DFT results

Compound; Symmetry; Method; Result
Cs2ZrI2Br4; I4/mmm; r2SCAN+rVV10; "calculated minimum vertical gap between the valence and conduction bands 2.49 eV; calculated band gap including spin-orbit coupling 2.25 eV"
monoclinic C9H12INO3; P2_1; HSE06; "calculated minimum vertical gap between the valence and conduction bands 4.74 eV; calculated band gap including spin-orbit coupling 4.62 eV; calculated lowest direct energy gap with spin–orbit effects 4.66 eV"
orthorhombic Bi2CdGeO6; Pbcn; HSE06; "calculated minimum vertical gap between the valence and conduction bands 3.16 eV; calculated band gap including spin-orbit coupling 2.97 eV; calculated lowest direct energy gap with spin–orbit effects 2.97 eV"
Fr2TaOCl5; I4mm; HSE06; "calculated minimum vertical gap between the valence and conduction bands 4.13 eV; calculated band gap including spin-orbit coupling 3.97 eV; calculated lowest direct energy gap with spin–orbit effects 4.05 eV"